According to rev-vdW-DF2, CH$_3$CH(CH$_3$)OH* → CH$_3$C(CH$_3$)OH* + H* on Rh(111) already carrying 3.0 × 10¹⁴ PF$_3$/cm² (supercell area of 1.01 nm²) (remark: this method missed its lab check on clean surfaces' barriers; any barrier to entering the layer is left out) has a transition-state level on the energy profile, with the gas-phase reactant as zero of -0.19 eV.
At the B3LYP-D4/C-PCM level, the intermediate in the aqueous cleavage of the Si-O bond of Si(CH3)2(OH)-OSiH3 (a cluster model of a low-k organosilicate) by F⁻ with NH4⁺ (3 further explicit waters, etchant at 1 mol/L, its parts already together, associative path; at this point: adduct) shows a Si–O distance to the leaving group of 1.795 Å, a d(Si–F) of the new bond of 1.913 Å and an entering group–reaction centre–leaving group bond angle of 173 deg.
At the r2SCAN+rVV10//rev-vdW-DF2 level, the surface reaction HI(a) → H(a) + I(a) over Si-terminated TaSi$_2$(10$\bar{1}$2) precovered by Si at 7.9 per nm² (supercell area of 1.53 nm²) (remark: the same calculation in rev-vdW-DF2 missed its lab check on clean surfaces' barriers) shows a reaction barrier measured from the adsorbed reactant of 0.09 eV, a transition-state level on the energy profile, with the gas-phase reactant as zero of -0.28 eV and a difference in gas-referenced transition-state energy between the covered and clean surfaces (covered − clean) of 0.02 eV.
According to DD-r2SCAN, H$_\text{i}$-C$_\text{Si}$ in low quartz (SiO$_2$) (μ$_{tot}$(q = +1) = 0 μB, μ$_{tot}$(q = 0) = 1 μB, q = +1 in a metastable atomic configuration) (remark: it has rearranged away from the named sites; one charge is never the lowest (negative U); such values missed their lab check) has a reorganization energy in charge state +1, from the optimized geometry of charge state 0 of 2.95 eV and a reorganization energy in charge state 0, from the optimized geometry of charge state +1 of 2.23 eV.
At the r2SCAN+rVV10 level, monoclinic (P21/c) ZrO2 with Ba on 6.25% of the cation sites and Ta on 12.5% of the cation sites (stress-free, one quasi-random Zr26Ta4Ba2O64 cell) shows an average clamped static dielectric constant of 22.8, a minimum principal static dielectric constant (clamped, constant strain) of 17.9, a median principal value of the static relative permittivity tensor, constant strain of 24.6 and a largest eigenvalue of the static dielectric tensor at fixed strain of 26.1.
According to rev-vdW-DF2, TaCl$_4$ adsorbed on I-precovered (4.3 nm⁻²) Al-terminated Al$_3$Ta(110) (supercell area of 1.4 nm²) (remark: this method missed its lab check on clean surfaces; the layer rearranges into a higher form than its reference, and a lower one may exist; an adsorbed state may be short-lived; the program warned about an electronic state) has a ΔΔE_ads vs. clean surface (positive = weaker binding) of 1.75 eV.
According to RPBE on r2SCAN geometries, the Pd$_\text{Al}$ defect in AuAl$_2$ in #225 (remark: not checked against measurements) has a solution energy of Pd relative to bulk Pd and bulk Al of 0.29 eV.
At the TASK on r2SCAN geometries level, ZnO (space group P6_3mc) doped with 5.9×10²⁰ cm⁻³ of Ti replacing 1.39% of the Zn atoms (periodic neutral impurities, r2SCAN lattice of the undoped host, spin-orbit coupling neglected) (remark: not checked against measurements) shows an electron–dopant scattering potential (rms matrix element × cell volume) for states 0.40 Å⁻¹ apart and 0.54 eV from the band edge of 54 eV Å³.
According to r2SCAN+rVV10, a top Al atom (originally bonded to 6 F) carrying 2 NMe2 (the surface has 2 F fewer) on α-AlF3(01-12) at its sixfold site (1.92 nm² cell) (remark: a state may be metastable) has a q$_{Bader}$(Al) of 2.59 e, a total Bader charge on the ligands of -1.51 e, a displacement of the Al atom away from the surface of 0.05 Å, a d$_{min}$(Al–surface) of 1.82 Å and a no. of Al-surface bonds left of 4.
According to r²SCAN, an extra Na atom in amorphous GeS2 (charge +1, mean over cells) (remark: not checked against measurements; a learned potential made the glass; the guest binds to a flaw of the glass in some cells) has an effective migration barrier over 10 Å, measured from the lowest site of 0.39 eV.
According to PBEsol on HSE06 geometries, P on Si's site next to a vacancy of O in ZrSiO4 in I41/amd (charge 0, spin 1/2, about Cs symmetry, nucleus: O with 1 Si at 1.63 Å and 2 Zr at 2.12 to 2.28 Å, 5.77 Å from the atom with the most spin) has a ¹⁷O isotropic hyperfine coupling constant of -15.0 MHz, a ¹⁷O anisotropic hfi parameter (A∥ − a)/2 of -0.88 MHz, a ¹⁷O quadrupole coupling constant of -2.67 MHz and an atomic spin population (Voronoi partitioning) of 0.009 electrons.
At the ωB97M-V//ωB97X-D3(BJ) level, the product complex of the gas-phase ligand exchange Zr(CH3)F3 + Al(CH3)3 → Zr(CH3)2F2 + Al(CH3)2F (singlet) (remark: not checked against measurements) shows an enthalpy relative to the separated reactants at 298 K of -121.3 kJ/mol.